1. ordered W0.75Mo0.25S0.5Se1.5 (#156): HSE06@PBE computed band gap 1.07 eV
2. VIrSr2O6 (#87), +2% (110) biaxial strain: RPBE computed band gap 0.25 eV
3. TiSn2GeS4Se4 (#5), fixed Sn2SiGeS4Se4 cell: SCAN mean electron mass 0.90 m_e
4. GaTlSSe, two-dimensional structure: GGA-PBE (remark: doubtful) electron affinity 5.29 eV
5. ordered Hf0.5Ti0.5O2 (#115), fixed HfZrO4 cell: GW (G0W0@LDA) computed smallest direct gap 3.684 eV
6. Fe2Ni (P-3m1): MEAM (force field) volume 11.6 Å³/atom
7. lanthanum titanium trioxide (#167): SCAN density of states within about 0.2 eV of the Fermi level 0.448 states/eV per atom
8. NbTaO5 (#10), -1% (100) biaxial strain: r²SCAN longest distance from O to its first shell of neighbours 2.110 Å, strain normal to the (100) plane 0.725 %
9. A15 SnTa3, +1.2% (001) biaxial strain: GGA-PBEsol density 14.87 g/cm³, mean distance to the nearest neighbour 2.699 Å, shortest distance from Ta to its first shell of neighbours 2.604 Å, longest distance from Ta to its first shell of neighbours 3.257 Å, strain normal to the (001) plane -1.043 %
10. W4Se3Te5 (P3m1), +1.6% biaxial strain in the (0001) plane, other dimensions held: HSE06@PBE computed band gap 1.01 eV
11. ordered Sn0.5Ge2.5N4 (#216), uniaxial strain ∥ [001]: -0.8%: HSE06@PBE computed band gap 2.52 eV
12. La3InB (Pm-3m): PET-OMat-S (machine-learned potential) energy of formation -0.18 eV/atom
13. TeSbBr (#187): PET-MAD-S 1.6 (machine-learned potential) (remark: doubtful: it includes the strain energy of another functional's geometry) energy of formation 0.13 eV/atom
14. Pd3Pt4CoSi8 (#6), uniaxial strain ∥ [100]: +2.4%: GGA-PBEsol volume 14.4 Å³/atom
15. Al2GaN3 (#71), uniaxial strain ∥ [100]: +0.8%: LDA mean electron mass 0.37 m_e
16. Mo3V3Nb2 (#25): PET-OMat-S (machine-learned potential) volume 15.5 Å³/atom
17. VAgBaF7 (#5): PBE+U largest spin moment on one atom 1.060 μB
18. ordered TiSi0.5Ge0.5 (#47), ε_biax = +2.4% in the (100) plane, all other strains zero: LDA density of states within about 0.2 eV of the Fermi level 0.610 states/eV per atom, energy relative to the unstrained cell 15.35 meV/atom, mean in-plane stress, positive in tension 6.602 GPa
19. HfPbBa2O6 (#225): MACE-MPA-0 (machine-learned potential) energy of formation -2.69 eV/atom
20. Na2NF (#187), 5 GPa: MS2 computed band gap 0.00 eV
21. Pb8S3Se5 (Pmmm): GGA-PBEsol energy relative to the Pm order 2.314 meV/atom
22. hafnium(IV) silicate (#141), shear strain of +2.25% between the [100] and [001] directions: PET-OMat-S (machine-learned potential) lowest optical phonon at the zone centre (negative if imaginary) 143.6 cm⁻¹
23. AuPdTi2 (#25): MACE-MPA-0 (machine-learned potential) volume 16.3 Å³/atom
24. MgFBr (#194), uniaxial strain ∥ [1-100]: +1.2%: GGA-PBEsol hole mass (harmonic mean over directions) 1.558 m_e, energy relative to the unstrained cell 0.028 meV/atom, uniaxial stress, positive in tension 0.047 GPa